Simulation summary

MeOH adsorbed on bare Ge(100), with buckled dimers (p(2×2)), molecular adsorption, coverage 0.78 nm⁻² / r²SCAN+rVV10 / E_def(surface): 0.06 eV / ΔE_def of the adsorbate: 0.02 eV / adsorbate-surface interaction energy E_int at the adsorbed geometry: -0.97 eV / adsorption energy contribution from nonlocal vdW correlation: -0.19 eV / adsorption ΔZPE: 0.06 eV / highest adsorbate harmonic frequency: 3693 cm⁻¹
clean (110) facet of Mo, reaction [C6H5N]H* + MoO2Br2 → [C6H5N]MoO2Br* + HBr at a full inhibitor layer of aniline (bound by aniline → C6H6N* + ½ H2; 2.6 per nm²), lateral cell area: 1.54 nm² / r²SCAN+rVV10 (remark: not checked against measurements) / TS energy relative to separated reactants: 0.49 eV / barrier height measured from the adsorbed state: 1.90 eV / ΔE, separated reactants → adsorbed products: -0.39 eV / reaction energy to the fully separated products, referenced to the separated reactants: 0.03 eV
gas-phase reaction WOCl4(CO) → WOCl4 + CO / PBE0-D3(BJ) / W-C bond distance to the departing ligand in the reactant complex: 2.568 Å / Wiberg-Mayer bond order to the leaving group (total): 0.21 / inverse compliance constant of the breaking bond: 24 N/m / total Bader charge of the departing ligand in the reactant complex: 0.02 e / electronic dissociation energy to frozen fragments: 41 kJ/mol
e + WF2Cl → Cl + WF2+ + 2e (dissociative ionization, gas phase) / ωB97M-V//ωB97X-D3(BJ) (remark: not checked against measurements) / thermochemical threshold at 0 K: 12.57 eV
MgO:Be (rock salt, 2 Be_Mg in 16 f.u.), one quasi-random cell, (001) film clamped to the lattice of NbN, space group P1, pseudocubic axes a ≤ b / r²SCAN+rVV10 (remark: this method missed its lab check; r2SCAN+rVV10 missed a lab check of how strain shifts anatase's soft mode) / frequency of the soft mode polarized along a: 169 cm⁻¹ / soft TO mode frequency for E ∥ b: 137 cm⁻¹ / frequency of the soft mode polarized along c: 526 cm⁻¹ / a-axis soft-mode contribution normalized to the a-axis ionic dielectric constant: 0.14 / soft-mode fraction of the ionic dielectric tensor component ε_ion,bb: 0.24 / c-axis soft-mode contribution normalized to the c-axis ionic dielectric constant: 0.14
2×2 adatom structure of clean Si(111), reaction SiH4(g) → SiH3* + H* (dissociative adsorption; SiH3 goes to the Si rest atom and H to the Si adatom) at an adatom and the nearest rest atom (bare Si and bare Si), 1.54 nm² slab cell / rev-vdW-DF2//r²SCAN+rVV10 (remark: not checked against measurements) / adsorption energy before reaction (negative if bound): -0.27 eV / reaction energy from separated reactants to product: -1.70 eV
gas-phase reaction SnCl2 → SnCl + Cl / r²SCAN-D4//PBE0-D3(BJ) (remark: spin-orbit coupling is treated only roughly) / bond dissociation enthalpy, ΔH_298: 385.0 kJ/mol
cuprostibite (dicopper antimonide), (100) single crystal, in-plane transport perpendicular to [010], fully diffuse surface scattering (p = 0) / r²SCAN + a Boltzmann size-effect model (remark: not checked against measurements; its bulk resistivity comes from a calculation that missed its lab check) / ρ_film (5 nm, 295 K): 26.8 micro-ohm cm / ρ_film (10 nm, 295 K): 19.3 micro-ohm cm / ρ_film (20 nm, 295 K): 15.2 micro-ohm cm
amorphous In-Ga-Zn oxide (In:Ga:Zn = 5:1:6), O atom (bonded to 3 In and 1 Zn; 2.74 Å from the defect) at interstitial H (charge -1; as H on metal; nearest metals In at 1.9 Å, Zn at 1.9 Å, Zn at 2.4 Å, In at 2.5 Å and Ga at 3.2 Å) / DFT-r2SCAN (remark: not checked against measurements; a learned potential made the glass; usually not the lowest form at this charge; without the cell's charged background, about 0.2 eV higher per unit of positive charge; with the core hole its sign may differ) / initial-state O 1s core-level shift (CLS) from the mean O binding energy in the defect-free film: 0.34 eV / change in the atom's initial-state O 1s binding energy on introducing the defect: -0.07 eV
one Sb atom on free-standing monolayer 1H-MoS2 with O in place of one S of the upper face / r²SCAN+rVV10 (remark: not checked against measurements; assumes that the spin changes freely) / activation energy for passing through the sheet from above, starting from the landing site: 6.28 eV / crossing barrier from the lower face to the upper face, with the landed adatom as initial state: 6.16 eV
insertion SiHCl3(g) + SiH2(g) → SiH3SiCl3(g) / PW6B95-D3(BJ)//ωB97X-D3(BJ) (remark: the same calculation in ωB97M-V missed its lab check on activation energies; part of the path wasn't followed, so the barrier may be higher) / 298 K enthalpy of the transition structure for elementary step 2 of 2 on the singlet PES relative to infinitely separated reactants: -29.2 kJ/mol
isolated Au adatom on Co(0001) at an A step (square microfacet) / transition-state theory on RPBE (remark: the same calculation in r2SCAN+rVV10 missed its lab check on barriers) / per-path rate constant for adatom hopping on the terrace at 25 °C: 4.4e+10 s⁻¹
Sr-doped monoclinic Hf0.5Zr0.5O2 (P21/c) with Sr on 3.12% of cation sites and charge-compensating vacancies on 1.56% of O sites, coherent with the (001) plane of the polar phase at 0% biaxial strain, in its own most stable orientation, one SQS supercell (Zr16Hf15SrO63) / DFT-PBEsol (remark: not checked against measurements) / shortest edge length of the pseudo-cubic unit cell: 5.040 Å / intermediate-length cell edge in the pseudocubic setting: 5.253 Å / largest pseudocubic lattice parameter: 5.287 Å
bare a-InGaZnO4, C atom (in C4H10Al; bonded to 2 H, C and Al; C-C 1.53 Å, C-Al 1.97 Å) of reacted AlEt3 (split into C4H10Al (on O) and C2H5 (on Ga)), adsorbed at a surface density of 0.86 × 10¹⁴ per cm² / PBEsol ΔSCF on r²SCAN+rVV10 geometries (remark: not checked against measurements; one small patch, and a learned potential made the glass; other products may be lower) / carbon 1s core-electron binding energy shift (ΔCEBE) from C bonded to 2 H, C and Al in an isolated Al(C₂H₅)₃ molecule: -0.71 eV
hafnium triiodide (P63/mcm), cell and coordinates from the r²SCAN meta-GGA / r²SCAN+SOC (remark: without dispersion, so weakly bound layers or chains may lie too far apart) / specific Sharvin conductance, (0001) plane: 0.176 ×10¹⁵ S/m² / specific Sharvin conductance, (10-10) plane: 0.0382 ×10¹⁵ S/m² / specific Sharvin conductance, (11-20) plane: 0.0378 ×10¹⁵ S/m² / specific Sharvin conductance, (10-11) plane: 0.136 ×10¹⁵ S/m²
Kr–Ba pair (neutral atoms, isolated), barium projectile, krypton target at rest, energies in the laboratory system, classical scattering by the repulsive branch of the lowest state identified / scalar-relativistic r²SCAN (remark: not checked against measurements) / nuclear stopping cross-section ε_n at an incident energy of 264 eV: 748 eV Å² / nuclear stopping cross-section ε_n at an incident energy of 792 eV: 1330 eV Å² / nuclear stopping cross-section ε_n at an incident energy of 2639 eV: 2320 eV Å² / nuclear stopping cross-section ε_n at an incident energy of 7916 eV: 3660 eV Å²
LaPtAl (Pnma), r2SCAN structure, axes b < a < c / DFT-PBEsol / product of bulk resistivity and electron mean free path for current along a, with constant mean free path: 23.9 ×10⁻¹⁶ Ω m² / b-axis ρ₀λ figure of merit in the constant-mean-free-path approximation: 26.1 ×10⁻¹⁶ Ω m² / ρ₀λ product along c (constant mean free path approximation): 37.1 ×10⁻¹⁶ Ω m² / ρ×λ figure of merit (constant mean free path, from the isotropic average of the conductivity tensor): 28.0 ×10⁻¹⁶ Ω m²
rutile-phase TiO2 with 1 substitutional Ge on the Ti sublattice per 8-formula-unit supercell, P1 film, (101) orientation, epitaxially clamped to MoO2 / DFT-PBEsol (remark: not checked against measurements) / E(strained) − E(stress-free): 99.7 meV per formula unit / avg. in-plane stress (tensile +, compressive −): 9.7 GPa / in-plane strain ε_∥ applied via the basal lattice parameter (> 0 for tension): 5.89 % / in-plane epitaxial strain applied through c (positive for tension): -5.55 %
Zr5Sn3Se (P63/mcm), r2SCAN structure / DFT-PBEsol / product of bulk resistivity and electron mean free path for current along a, with constant mean free path: 45.6 ×10⁻¹⁶ Ω m² / ρ₀λ product along c (constant mean free path approximation): 21.4 ×10⁻¹⁶ Ω m² / ρ×λ figure of merit (constant mean free path, from the isotropic average of the conductivity tensor): 33.1 ×10⁻¹⁶ Ω m²
zinc-blende aluminum phosphide (F-43m), B substitutional on Al, uncharged defects at 1E20/cm3, 300 K, relaxation-time approx. / PBEsol (partly with r²SCAN force constants) + T-matrix and Boltzmann transport (remark: the same calculation in r2SCAN missed its lab check) / frequency up to which the spectral thermal conductivity integrates to 50% of κ_lat: 2.2 THz / phonon mean free path Λ corresponding to a normalized cumulative thermal conductivity of 50%: 390 nm
CaPd2Si2 (I4/mmm), cell and coordinates from the r²SCAN meta-GGA / LAK + Boltzmann transport with a constant mean free path (remark: not checked against measurements) / orbital contribution to the transverse MR ratio (3-axis avg., B·λ = 100 T·nm): 1.2 % / orbital contribution to the transverse MR ratio (3-axis avg., B·λ = 1000 T·nm): 34 % / longitudinal orbital magnetoresistance Δρ/ρ at Bℓ = 100 T nm, averaged over three axes: 0.69 % / longitudinal orbital magnetoresistance Δρ/ρ at Bℓ = 1000 T nm, averaged over three axes: 19 %
Cu_4 adsorbed on pristine rutile TiO2(110), prior to any reaction with the substrate / DFT-PBEsol (remark: the same calculation in r2SCAN+rVV10 missed its lab check; depends on the slab's thickness) / energy of the heaped or upright form less the flat-lying form: 0.01 eV
purple plague (Fm-3m), Au self-interstitial / LAK + defect scattering theory (remark: not checked against measurements; spin-orbit coupling would change it) / specific residual resistivity (dilute limit): 3.86 μΩ cm per at.%
slab model of the monoclinic ZrO2 (100) surface (P21/c, free-standing, 6 cation layers), each face losing 1 O per 28 Å² and gaining 2 F for every O lost / LDA on r²SCAN+rVV10 geometries (remark: not checked against measurements) / surface energy (mean of both faces, relative to the crystal and free HF and H2O at 0 K): 0.42 J/m² / E − E_ref (ref.: bulk monoclinic P21/c with isolated HF and H2O at 0 K): 120.5 meV per cation / reaction energy relative to the bare film per O replaced by 2 F, consuming HF and releasing H2O (negative if favorable): -2.419 eV / magnitude of the vacuum potential step across the slab: 0.01 eV